monoclinic HfO2 in P21/c, Hg on Hf's site, charge -3, spin 1/2, about C1 symmetry, nucleus: O with 2 Hf at 1.93 to 2.02 Å and 1 Hg at 2.31 Å, 2.31 Å from the atom with the most spin
functional: PBEsol on HSE06 geometries
remark: this charge is never the stable one
isotropic ¹⁷O hyperfine coupling a: -68.8 MHz
axial ¹⁷O hyperfine coupling b (A∥ = a + 2b): -6.24 MHz
quadrupole coupling eQVzz/h of ¹⁷O: -1.03 MHz
net spin on the atom (in its Voronoi cell): 0.056 electrons